Formula & Space group & Case & Method & Remark & Substitution energy [eV] \\
\hline
Hf3TaRu4 & P4/mmm & Zr substituting for Hf (site 2 of 2), 1 in 12 & PET-OMat-S (machine-learned potential) & - & 0.29 \\
Ga4P3Sb & Amm2 & Bi substituting for Sb, 1 in 4 & PET-MAD-S 1.6 (machine-learned potential) & - & 0.75 \\
copper(I) tetracyanoborate & P$\bar{4}$3m & F$_{\mathrm{C}}$ defect, 1 in 16 & DFT (PBEsol) & - & 2.00 \\
ScSe & P63/mmc & I substituting for Se (site 1 of 2), 1 in 16 & mBEEF & doubtful: it includes the strain energy of another functional's geometry & 2.75 \\